Computed values

Crystal	Symmetry	Case	Method	Remark	Result
baddeleyite-type hafnium oxide	-	N-Zr pair (N$_\text{i}$–Zr$_\text{Hf}$), charge +2, spin 1/2, about C1 symmetry, nucleus: O with 1 N at 1.36 Å and 3 Hf at 2.24 to 2.43 Å, 1.36 Å from the atom with the most spin	HSE06	-	net p-electron spin within the atom's projector augmented-wave sphere 0.082 electrons
wurtzite GaN	P63mc	Ag on Ga's site, charge -1, spin 1/2, about C3v symmetry, nucleus: Ga with 4 N at 1.95 to 1.96 Å, 7.3 Å from the atom with the most spin	HSE06	the isotropic part lacks core polarization	A$_{iso}$(⁶⁹Ga) 9.43 MHz; Ga-69 dipolar hyperfine constant A$_{dip}$ (A∥ = A$_{iso}$ + 2A_dip) 0.87 MHz
surface-hydroxylated anatase TiO$_2$(001) (4.7 OH_t/nm²)	-	C atom (in C6H15O3Ti; bonded to 2 H, O and C; one of 3 alike) of the adsorbed product of the step O-H* + Ti(OEt)4 → O-Ti(OEt)3* + EtOH, coverage 0.78 × 10¹⁴ cm⁻²	r2SCAN+rVV10	the real surface's full reconstruction is left out; the product may have lower forms	length of the C–H bond 1.10 Å; length of the C–O bond 1.41 Å; r(C-C) 1.51 Å; z − z(top heavy atom of the adsorbate-free surface) 2.8 Å
Cu diffusion along the coincidence interface of Ru(0001) with bcc Ta(110)	-	matched at 6:5 surface cells, rotated by 19.5°, Ta strained by 0.2% and -1.8%	r2SCAN	this method missed its lab check; an idealized interface; metastable, as the host can rebuild around the defect	excess energy of the Cu_Ru–V_Ru defect complex over the most favorable Cu state there 1.83 eV; relative energy of the Cu interstitial or interstitialcy, referenced to the most stable Cu state there 2.68 eV
OH-functionalized amorphous SiO$_2$ at 4.1 OH/nm²	-	etch step (*O)3SiF + PF5(g) → (*O)2SiF2 + *OPF4 (PF5 breaking the Si-O back bond), Si center, neighbors before reaction F (1.58 Å), O (1.60 Å), O (1.61 Å) and O (1.63 Å), scission of the 1.60 Å bond, 1.45 nm² cell	HSE06-D3(BJ)//r2SCAN+rVV10 with a ωB97M-V cluster correction	r2SCAN+rVV10 missed its lab check on barriers; one patch of a glass that a learned potential made; one site of one small amorphous model; the reference surface relaxed to a lower form; the surface is metastable, as it has a lower form	intrinsic activation barrier (referenced to the adsorbed reactants) 1.29 eV; energy of the transition state with respect to the infinitely separated reactants 0.84 eV; reverse activation energy 0.74 eV; overall activation energy (maximum energy increase from any state to any subsequent state) 1.29 eV
Br-doped InGaZnO$_4$ (R3m, 2.78% of O sites substituted, 1.4×10²¹ cm⁻³)	-	Ga and Zn in different layers, q = 0 dopant with periodic images, nearest neighbors 1 Ga and 3 Zn, r2SCAN lattice of the undoped host, site point group m, no SOC	HSE06 on r2SCAN geometries	not checked against measurements	E$_F$ relative to the CB edge 1.373 eV
B1 magnesium oxide	-	Zr at the Mg position (ZrMg), charge +1, spin 1/2, about D4h symmetry, nucleus: Mg with 6 O at 2.07 to 2.14 Å, 3.02 Å from the atom with the most spin, mean of 4 alike	DD-PBE0 on HSE06 geometries	-	²⁵Mg NQCC 1.36 MHz; site spin magnetisation (Voronoi-cell integration) 0.008 electrons
zirconium carbide (ZrC)	Fm$\bar{3}$m, No. 225	vacancy-mediated Pt diffusion, occupying the C lattice site, associated with a missing C atom	RPBE on r2SCAN geometries	not checked against measurements; activation energies built on it missed their lab check	activation energy for migration in three dimensions 3.15 eV; highest saddle-point energy for solute jumps, relative to the most stable solute–vacancy pair 1.70 eV
(CH₃)₂NNH₂ adsorbed on the (111) face of iridium with an existing adlayer of 3.1 acac/nm²	-	1.61 nm² cell, acac: acetylacetonate	rev-vdW-DF2	this method missed its lab check on clean surfaces; the layer has a lower arrangement that the search missed; the search may have missed a lower arrangement of the layer	adsorption energy, with more negative values meaning stronger binding -0.44 eV
amorphous ternary oxide containing indium and zinc in a mole ratio of 2 to 1	-	O atom (of a hydroxyl; neighbours Zn at 2.12 Å (which has 4 O), In at 2.13 Å (5 O), In at 2.25 Å (6 O); H at 1.023 Å; 1.02 Å from the defect) at interstitial H (charge +1; as a hydroxyl; nearest metals In at 2.6 Å, In at 2.7 Å, In at 2.7 Å, Zn at 2.8 Å and In at 2.9 Å), broadening of 1 eV, energy axis shifted so the ZnO peak matches experiment	LAK with a full core hole on r2SCAN geometries	such values missed their lab check; a learned potential made the glass; includes a lasting rearrangement of the glass	O K-edge absorption onset at a cross section of 0.25 Mb 533.17 eV; centre of gravity of the oxygen K-edge X-ray absorption spectrum over 528–548 eV 539.57 eV; O K-edge XANES peak energy (peak 1 of 2) 535.3 eV; O K-edge photoabsorption peak location (no. 2 of 2) 539.4 eV
GaF$_3$(01$\bar{1}$2) (6-fold coordinated site)	-	reaction GaBr2* + F* → Ga vacancy + GaFBr2(g) at a top Ga atom (originally bonded to 6 F), A = 2.01 nm² per surface cell	rev-vdW-DF2//r2SCAN+rVV10	not checked against measurements; a state may be metastable	desorption energy (E$_{des}$) of the etch product 2.97 eV
hydroxylated ($\bar{1}$11) surface of monoclinic ZrO$_2$ with 4.5 bridging OH groups per nm²	-	band of the Zr-O stretch of O bonded to Hf and Zr (mixed with the antisymmetric Zr-O stretch of O bonded to Hf and three Zr; one mode per cell) at the reacting site after the step O-HfCl3* + H2O → O-HfCl2(OH)* + HCl (earlier: HfCl4 binds at O-H and loses Cl as HCl), A$_{cell}$ = 1.3 nm²	PBEsol	not checked against measurements; the product may have lower forms; less sure, as it couples to atoms that were held	IR intensity per cell from the dynamic dipole normal to the surface 4.1 km/mol